| compound | space group | case | theory | remark | result |
|---|---|---|---|---|---|
| CH3CNCH2 adsorbate on the Al/Ir-terminated IrAl(110) facet | - | - | rev-vdW-DF2 | - | sum of net atomic Bader charges over the adsorbate -0.78 e; adsorbate-induced work function change, one adsorbate per 1.02 nm² -0.56 eV; upper end of the adsorbate's harmonic vibrational spectrum 3027 cm⁻¹ |
| wurtzite Zn0.67Mg0.33O with 4.17% of the anions replaced by S | - | unstressed single-domain crystal, disorder represented by a single Zn32Mg16O46S2 quasirandom cell | DFT-LDA | not checked against measurements | elastic stiffness constant C11 207 GPa; elastic stiffness constant C12 123 GPa; elastic stiffness constant C13 110 GPa; elastic stiffness constant C33 199 GPa; elastic stiffness constant C44 42 GPa |
| near-interfacial V_O defect with one S atom added, a-HfO2 on a-InGa3Zn2O8 | - | in the amorphous HfO2, 0.2 Å away from interface 1 | HISS | one site in one model; includes a wider rearrangement of the stack; not checked against measurements | S binding energy at fixed charge state q = 0 (free-atom reference, positive = bound) 4.46 eV |
| A15 Mo3Si | Pm-3n, cubic | - | r2SCAN meta-GGA | not checked against measurements | Si-p fraction of the projected DOS at the Fermi energy 6 %; PDOS_Si-d(EF)/ΣPDOS(EF) 1 %; Mo s-orbital share of the PDOS at EF 2 %; Mo-p fraction of the projected DOS at the Fermi energy 3 %; PDOS_Mo-d(EF)/ΣPDOS(EF) 88 % |
| 4H-SiC | - | point defect Co_Si, Si_h site, net magnetic moment 0 μB when the charge is +1 and 1 μB when it is 0 | DD-r²SCAN | - | charge-state transition level (0/+) referenced to the VBM 0.95 eV; charge-state transition level (0/+) under the CBM 2.55 eV |
| SiH2Br adsorbate on a Mo/Si-terminated (110) slab of tetragonal MoSi2 | - | - | r²SCAN+rVV10//rev-vdW-DF2 | the same calculation in rev-vdW-DF2 missed its lab check; some starts fell apart, so it may be short-lived | formation energy relative to SiH4(g), HBr(g) and H2(g) -2.18 eV |
| beta-Ga2O3 | C2/m, monoclinic | point defect O_i, ground-state structure at each charge state q | DD-r²SCAN | not checked against measurements | charge-state transition level (2−/0) referenced to the VBM 3.99 eV; pressure coefficient of the (0/-2) transition level relative to the valence band maximum 2 meV/GPa; rate of change with pressure of EC − ET for the (0/-2) level 42 meV/GPa |
| gas-phase dissociation MnCpF → MnCp + F | - | - | B2GP-PLYP-D3(BJ)//ωB97X-D3(BJ) | not checked against measurements | 0 K bond dissociation energy 5.44 eV |
| θ-Al2O3 | - | (V_Al + F_O) complex, ground-state structure at each charge state q | DD-r²SCAN | the supercell may bias an open shell's anisotropy; not checked against measurements | algebraically smallest eigenvalue of Pij, the elastic dipole tensor, in the -1 charge state with EF at the valence-band edge (positive if the crystal expands) -15.3 eV; median eigenvalue of Pij for q = -1 and EF = Ev (positive = lattice expansion) -4.0 eV; highest principal component of the elastic dipole tensor, P_max (charge state -1, Fermi level at the valence band maximum, positive for expansion of the host) 5.8 eV |
| GaN (wurtzite), Dy content 25% of cation sites | - | unstressed single-domain crystal, disorder represented by a single Ga36Dy12N48 quasirandom cell | r2SCAN meta-GGA | the same calculation in r2SCAN+rVV10 missed its lab check | piezoelectric coefficient d33 9.5 pm/V; piezoelectric coefficient d31 -4.3 pm/V; piezoelectric coefficient d15 -4.4 pm/V; effective piezoelectric coefficient d33,f of a clamped film along c 5.72 pm/V |
| a-In–Ga–Zn–O with cation ratio In:Ga:Zn = 3:1:1 | - | In atom (bonded to 6 O; 2.58 Å from the defect) at interstitial H (charge +1; as a hydroxyl; nearest metals In at 2.4 Å, In at 2.5 Å, In at 2.6 Å, Ga at 3.1 Å and In at 3.1 Å) | LAK on r²SCAN geometries | such values missed their lab check, which had only other elements; a learned potential made the glass | QCC C_Q for In-115 -291 MHz |
| GeSi3 | P-4m2 | K on Ge's site, an ordered alloy | r²SCAN with HSE06 band edges | this method missed its lab check | charge-state transition level (−/0) referenced to the VBM 0.64 eV; charge-state transition level (−/0) under the CBM 0.28 eV |
| isolated neutral Sn–La diatomic system | - | lowest electronic state found, unrestricted calculation | scalar-relativistic r²SCAN | - | ⟨S²⟩ value at R = 1.4 Å 0.76; ⟨S²⟩ value at R = 1.5 Å 0.76; ⟨S²⟩ value at R = 1.6 Å 0.76; ⟨S²⟩ value at R = 1.8 Å 0.76; ⟨S²⟩ value at R = 2 Å 0.76; ⟨S²⟩ value at R = 2.2 Å 0.76 |
| Ru(0001), with a full layer of H in fcc hollows | - | C atom (bonded to 3 H and N; one of 2 alike) of intact adsorbed 1,3-dimethylimidazol-2-ylidene, coverage 0.99 per nm² | r²SCAN ΔSCF on r²SCAN+rVV10 geometries | not checked against measurements; at best metastable, as a reacted form is lower | initial-state part of the C 1s shift (relative to C bonded to 3 H and N in gaseous IMe, after adding the adsorbate-free surface's work function) 1.49 eV |
| substitutional Pt impurity at a lattice site 2.2 Å beneath the (111) surface of Ir | - | - | BEEF-vdW on rescaled rev-vdW-DF2 geometries | the same calculation in rev-vdW-DF2 missed its lab check on pure metals | substitutional formation energy E_form (Pt supplied by solid platinum, Ir removed to solid iridium) 0.30 eV; solute segregation energy (zero at the corresponding site 4.4 Å deep, negative where this site is more stable) 0.06 eV |
| gas-phase ion-pair formation e⁻ + GeMe3(iPr) → GeMe2(iPr)⁺ + CH3⁻ + e⁻ | - | - | B2GP-PLYP-D3(BJ)//ωB97X-D3(BJ) | not checked against measurements | thermochemical threshold at 0 K 9.59 eV |
| hydroxylated monoclinic-phase ZrO2 (-111), bridging OH site density 4.5 per nm² | - | reaction O-H* + O-Zr(NEtMe)3* → (O)2Zr(NEtMe)2* + HNEtMe (later ligand exchange; following O-H* + Zr(NEtMe)4 → O-Zr(NEtMe)3* + HNEtMe; the grafted Zr is bonded to two O of the surface), 1.33 nm² surface cell | rev-vdW-DF2//r²SCAN+rVV10 | not checked against measurements; other bonds change too | energy change of reaction, final state = separated products 1.20 eV; E_des (product) 0.75 eV |
| C | Fd-3m | K on C's site | DD-RSH-CAM | this charge state isn't settled | shortest K–C separation, defect charge +2 1.97 Å; off-centre displacement of the K atom at charge +2 0.15 Å |
| Hf0.5Zr0.5O2:Ga (6.25 cat%) in the monoclinic P21/c phase with compensating V_O on 1.56% of sites | - | Hf15Zr15Ga2O63 SQS supercell, one configuration, matched to the polar phase's (111) plane at +2% biaxial strain, own lowest-energy orientation | r²SCAN+rVV10 | - | Q_Bader(Ga), mean 1.99 e; Q_Bader(Hf), mean 2.72 e; Q_Bader(Zr), mean 2.68 e; Q_Bader(O), mean -1.35 e |
| polycrystalline fcc Cu interconnect line with 2 nm of nonconducting liner | - | aspect ratio 2, 295 K, diffuse walls, grain length = line width | PBEsol + a Boltzmann-Landauer line model | not checked against measurements; some of the line model's inputs missed their lab checks; the grain boundaries' resistance may not be converged; the grain boundaries' resistance may depend on the cell | linear resistance (R per unit length) of the line in a 10 nm wide trench 1070 Ω/μm; linear resistance (R per unit length) of the line in a 15 nm wide trench 236 Ω/μm; linear resistance (R per unit length) of the line in a 20 nm wide trench 91.6 Ω/μm; linear resistance (R per unit length) of the line in a 50 nm wide trench 6.64 Ω/μm |
| CrB-type SrSi | Cmcm, orthorhombic | r2SCAN-relaxed structure, c < a < b | LAK | - | areal ballistic conductance for transport normal to the (001) plane 0.186 ×10¹⁵ S/m²; areal ballistic conductance for transport normal to the (100) plane 0.126 ×10¹⁵ S/m²; areal ballistic conductance for transport normal to the (010) plane 0.0805 ×10¹⁵ S/m²; areal ballistic conductance for transport normal to the (110) plane 0.123 ×10¹⁵ S/m²; areal ballistic conductance for transport normal to the (101) plane 0.166 ×10¹⁵ S/m²; areal ballistic conductance for transport normal to the (011) plane 0.178 ×10¹⁵ S/m² |
| inverse spinel Zn2SnO4 | P4122, tetragonal | point defect Au_Zn, Wyckoff 4c, CN = 4 (O), d_avg = 1.99 Å | DD-RSH-CAM | - | shortest Au–O separation, defect charge -1 2.00 Å; off-centre displacement of the Au atom at charge -1 0.73 Å |
| gas-phase reaction GaH2(NHtBu) → GaH + tBuNH2 | - | - | ωB97M-V//PBE0-D3(BJ) | not checked against measurements | one-step enthalpy of the transition state relative to the reactants at 298 K 250.7 kJ mol⁻¹; ΔG‡ (298 K, 1 bar), one step 248 kJ mol⁻¹; ΔG‡ (500 K, 1 bar), one step 247 kJ mol⁻¹; ΔG‡ (700 K, 1 bar), one step 246 kJ mol⁻¹ |
| bare molybdenum(110) | - | reaction MeSH → CH3S* + H* (by C-H scission; MeSH = methanethiol), 1.12 nm² supercell, gas pressure 10 Pa | transition-state theory on r²SCAN+rVV10 | this method missed its lab check on sticking probabilities; assumes that the H is carried off; with estimated vibrations | log10 of the site-normalized net reaction rate in s⁻¹ at 150 °C, with competing channels neglected 4.5; log10 of the site-normalized net reaction rate in s⁻¹ at 250 °C, with competing channels neglected 4.5; log10 of the site-normalized net reaction rate in s⁻¹ at 350 °C, with competing channels neglected 4.5; log10 of the site-normalized net reaction rate in s⁻¹ at 450 °C, with competing channels neglected 4.5 |
| interstitial O in amorphous In-Zn oxide (In:Zn = 1:3) | - | at a site where it rests at charge 0 as a peroxide ion, with O bonded to Zn at 2.06 Å, Zn at 2.06 Å, In at 2.40 Å, and O bonded to Zn at 1.96 Å, Zn at 2.16 Å, Zn at 2.24 Å | r2SCAN meta-GGA | a learned potential made the glass; not checked against measurements, and a related check on crystals missed; a single hole may be bound too weakly; one site in one model; includes a lasting rearrangement of the glass; a lower form of another sort isn't counted; the holes would rather be in the valence band | charge-state transition level (2−/−) under the CBM 1.35 eV; charge-state transition level (2−/−) referenced to the VBM -0.35 eV |
| gas-phase reaction HfCpCl3 + HOSiH2OSiH2OH → Hf(OSiH2OSiH2OH)CpCl2 + HCl | - | path: proton relay through the neighboring OH; second reactant: a molecular model of a pair of neighbouring silanols; surface modeled: silica | transition-state theory with Eckart tunneling on PBE0-D3(BJ)//ωB97X-D3(BJ) | not checked against measurements; the direct proton transfer may be lower | base-10 logarithm of the limiting high-pressure rate constant k∞ in cm³ molecule⁻¹ s⁻¹ at 100 °C -17.4; base-10 logarithm of the limiting high-pressure rate constant k∞ in cm³ molecule⁻¹ s⁻¹ at 200 °C -17.5; base-10 logarithm of the limiting high-pressure rate constant k∞ in cm³ molecule⁻¹ s⁻¹ at 300 °C -17.5; base-10 logarithm of the limiting high-pressure rate constant k∞ in cm³ molecule⁻¹ s⁻¹ at 400 °C -17.5 |
| reaction Al(CH3CH(CH2)CH3)2(CH3CH(CH3)O)* → Al(CH3CH(CH2)CH3)2* + CH3CH(CH3)O* on Al-terminated γ-TiAl(110) | - | - | harmonic transition-state theory on optB88-vdW//rev-vdW-DF2 | the same calculation in rev-vdW-DF2 missed its lab check on barriers | log10 of the forward rate constant in s⁻¹ at 200 °C 4.7; log10 of the forward rate constant in s⁻¹ at 300 °C 6.2; log10 of the forward rate constant in s⁻¹ at 400 °C 7.2; log10 of the reverse rate coefficient in s⁻¹ per surface site at 300 °C, for unit coverages of the reacting species 7.2; log10 of the reactive sticking probability at 300 °C 0.0 |
| melt-quenched amorphous InGaZnO4 (quench rate 3 K/ps) | - | Zn atom (bonded to 4 O; 3.25 Å from the defect) at an O vacancy holding one H (charge +1; as H on metal; the missing O was bonded to 2 In and 1 Ga; nearest metals Ga at 1.8 Å, In at 2.0 Å, In at 2.4 Å, Zn at 3.2 Å and Zn at 3.3 Å) | HSE06 on r²SCAN geometries | such values missed their lab check; a learned potential made the glass; the sign means little, as η is near 1 | C_Q (e²qQ/h) of ⁶⁷Zn -16.9 MHz |
| Hf(MeCp)(NH3) adsorbed on Hf/N-terminated HfN(100) | - | - | rev-vdW-DF2 | this method missed its lab check; the program warned about an electronic state | formation energy referenced to solid Hf and gas-phase CH4, NH3 and H2 4.84 eV |
| a 2-atom Cu cluster on bare cubic TaN(100), distorted | - | unreacted with the surface | DFT (PBEsol) | the same calculation in r2SCAN+rVV10 missed its lab check; the heaped form may be barely stable, or a saddle; a soft, vacancy-free slab, unlike the real crystal | energy of the heaped or upright form less the flat-lying form 0.92 eV |
| an O vacancy with added NH near the interface of amorphous Al2O3 on amorphous InGaZnO4 | - | 2.4 Å into the amorphous InGaZnO4 from interface 1 | HSE06 hybrid DFT | one site in one model; a metastable level; this method missed its lab check | (+2/+1) charge transition level above the VBM of amorphous InGaZnO4 1.35 eV |
| pseudomorphic V film on Re(0001) | - | - | DFT (PBEsol) | the same calculation in r2SCAN+rVV10 missed its lab check on wetting | ΔEf (ML 1) per atom vs. unstrained bulk metal, negative for wetting 0.07 eV; energy change per atom on transferring metal from its unstrained bulk to monolayer 2 -0.07 eV; energy change per atom on transferring metal from its unstrained bulk to monolayer 3 0.11 eV; energy per unit area to cover the bare substrate with one monolayer taken from the bulk metal 0.18 J m-2; first-monolayer subsurface energy relative to the surface overlayer, per atom (negative if burial is favoured) -0.11 eV |